ZnBeSeTe [P3m1, No. 156]; GGA-PBEsol; static dielectric constant κ 9.3
AlGaScN3 [P3m1, No. 156]; GGA-PBEsol; static dielectric constant κ 38.2
RbYTe2 [R-3m]; GGA-PBEsol; static dielectric constant κ 13.0
c-BP, (001)-plane biaxial strain: -3%; GGA-PBEsol; static dielectric constant κ 9.5 [lab value: unstrained BP (cubic, F-43m): static permittivity = 11 (298 K)]